Simulation summary

BF₃ on NH₂/H-terminated Si(100)-(2×1), one of each per dimer, with the NH₂ groups all on one side of the dimer row (coverage 0.85 per nm², intact) was studied in r2SCAN+rVV10 (remark: not checked against measurements), where its adsorption energy (negative if bound) equals -1.45 eV.

Within RPBE-D3//r2SCAN+rVV10, SiMe3(OMe) adsorbed on amorphous SiO2 with 4.1 Si-CH3 per nm² (coverage 0.69 per nm², intact) (remark: not checked against measurements; one small patch, and a learned potential made the glass) is found to have an adsorption energy (negative if bound) of -0.55 eV.

EtSH adsorbed on fluorinated monoclinic HfO2(-111), with 18.3 F per nm² (coverage 0.76 per nm², intact) was studied in rev-vdW-DF2//r2SCAN+rVV10 (remark: not checked against measurements; the surface is metastable, as it has a lower form; a bond of the surface opens), where its adsorption energy (negative if bound) equals -0.77 eV.

Within ωB97M-V//r2SCAN+rVV10, nitrogen adatom on amorphous Al₂O₃ with a surface OH density of 7.2 per nm² (coverage 0.90 per nm²) (remark: not checked against measurements; one small patch, and a learned potential made the glass; the surface is metastable, as it has a lower form; at best metastable, as a reacted form is lower in r2SCAN+rVV10; a bond of the surface opens) is found to have an adsorption energy (negative if bound) of -0.91 eV and an adsorption energy relative to ½ N₂ of 4.10 eV.

Within r2SCAN+rVV10, SiH(NMe2)3 adsorbed on bare Ru(0001) (coverage 0.99 per nm², intact) (remark: this method missed its lab check; at best metastable, as a reacted form is lower in r2SCAN+rVV10) is found to have an adsorption energy (negative if bound) of -2.13 eV.

Within optB88-vdW//rev-vdW-DF2, MoO₂Cl₂ adsorbed on the Mo(321) surface precovered with 10.8 × 10^14 H atoms/cm² (1.11 nm² cell) (remark: the same calculation in rev-vdW-DF2 missed its lab check on clean surfaces; a pose with a barely broken bond is lower; an adsorbed state may be short-lived; it may split as it lands) is found to have an adsorption energy E_ads (negative = bound) of -4.28 eV and an adsorption energy relative to that on the clean surface (positive = destabilized) of 1.82 eV.

SiF₂ on β-Si₃N₄(0001) with surface coverages of 6.0 NH₂/nm² and 6.0 NH/nm² (coverage 0.67 per nm², intact) was studied in ωB97M-V//r2SCAN+rVV10 (remark: not checked against measurements; at best metastable, as a reacted form is lower in r2SCAN+rVV10), where its adsorption energy (negative if bound) equals -1.15 eV.

Within optB88-vdW//rev-vdW-DF2, AlClI₂ adsorbed on RhAl(110) exposing both Al and Rh atoms (remark: the same calculation in rev-vdW-DF2 missed its lab check; a pose with a barely broken bond is lower; some starts fell apart, so it may be short-lived) is found to have an adsorption energy E_ads (negative = bound) of -2.53 eV and a formation energy ΔEf with respect to solid aluminum and gaseous HCl, HI and H₂ of -5.58 eV.

Within RPBE//rev-vdW-DF2, MoOCl₃ surface species on a Mo₅Si₃(110) slab with silicon termination (remark: the same calculation in rev-vdW-DF2 missed its lab check; a bond is so stretched that an adsorbate may be little more than its pieces) is found to have an adsorption energy E_ads (negative = bound) of -1.63 eV and a formation energy ΔEf with respect to solid molybdenum and gaseous HCl, H₂O and H₂ of -2.27 eV.

N,N'-dimethylacetamidine adsorbed on bare Cu(111) (coverage 1.14 per nm², intact) was studied in r2SCAN+rVV10 (remark: this method missed its lab check), where its adsorption energy (negative if bound) equals -1.23 eV.